Calculated properties

MnAsSe [Pmn21] / r2SCAN meta-GGA / volume per atom 20.5 A^3/atom